First-principles data

[harmonic transition-state theory on RPBE//rev-vdW-DF2] reaction Ru(cymene)(tmm)* → Ru(cyclo[C(C(CH3)2)CHCHC(CH3)CHCH])(tmm)* + H* on Ru(0001), cymene: p-cymene, tmm: trimethylenemethane (remark: an adsorbate's ring lies on the surface, and has nearly left its metal): 300 °C reverse rate constant per site at unit coverages, log10(k/s⁻¹) = -10.1
[harmonic transition-state theory on RPBE//rev-vdW-DF2] the reaction Rh(cyclo[CCH2CH2CHCHCH2CH2CH])(EtCp)* → Rh(EtCp)* + cyclo[CCH2CH2CHCHCH2CH2CH]* on Rh(100) (remark: a much lower path may exist; DFT didn't follow the whole path; the saddle is mainly another motion than the bond's breaking): 300 °C reverse rate constant per site at unit coverages, log10(k/s⁻¹) = -8.7